Simulation summary

Calculations on Lu4Mg3O9 (R32) with DFT (r2SCAN) yield a formation energy of -3.29 eV/atom.

Calculations on NiSb (10-11) (P63/mmc) deposited on Cu2SiSe3 (010) (Cc) with r2SCAN+rVV10 with HSE06 band edges (remark: this method failed a lab check: a barrier's change between two metals on one substrate) yield an electron barrier of 0.758 eV and a hole barrier of 0.655 eV.

With r2SCAN+rVV10 with HSE06 band edges, we obtain for ZrAl3 (101) (I4/mmm) deposited on AlInP2 (112) (P-4m2) [zincblende (110)], coincidence cell 3 (remark: this method failed a lab check: a barrier's change between two metals on one substrate) an electron barrier of 0.972 eV and a hole barrier of 1.22 eV.

With r2SCAN+rVV10, we obtain for PdCoO2 (01-12) (R-3m)/KZnF3 (110) (Pm-3m) (remark: this method failed a lab check: work of separation) a work of separation of 0.733 J/m².

Calculations on the junction between InxGa1−xAs (x = 0.375) and In0.625Al0.1875Ga0.1875As (substrate: In0.375Al0.625As(001)) with HSE06+SOC yield an electron barrier from the first layer into the second of 0.102 eV, a hole barrier from the first layer into the second of 0.0473 eV, a calculated first layer's gap of 0.726 eV and a calculated second layer's gap of 0.876 eV.

Calculations on Co2MnGa (100) (Fm-3m)/CaSe (100) (Fm-3m) with r2SCAN+rVV10 yield a shortest distance across of 2.53 Å and an interface dipole of 1.33 eV.

With r2SCAN+rVV10, we obtain for P63/m Nb3Se4(10-10) on Fm-3m CaF2(111) a shortest distance across of 2.15 Å and an interface dipole of 0.807 eV.

Calculations on GeO2 (101) (P42/mnm) covered by LiNbO2 (0001) (P63/mmc) with r2SCAN+rVV10 with HSE06 band edges yield a valence offset (film less substrate) of 3.41 eV and a conduction offset (film less substrate) of 2.02 eV.

Calculations on NbAs2 (10-1) (C2/m)/Ba3TiS5 (001) (I4/mcm) with r2SCAN+rVV10 yield a shortest distance across of 2.24 Å and an interface dipole of 2.68 eV.

With r2SCAN+rVV10, we obtain for SrSi6N8 (010) (Imm2)/Rb2S (111) (Fm-3m) a work of separation of 0.297 J/m², a shortest distance across of 3.00 Å and an interface dipole of 1.23 eV.

With r2SCAN+rVV10, we obtain for Fm-3m CeO2(110) on I-42d CuBSe2(101) a work of separation of 0.943 J/m², a shortest distance across of 1.84 Å and an interface dipole of -1.70 eV.

With r2SCAN+rVV10, we obtain for CsPbBr3 (100) (Pm-3m)/ZnCr2O4 (100) (Fd-3m) a shortest distance across of 2.26 Å and an interface dipole of -1.17 eV.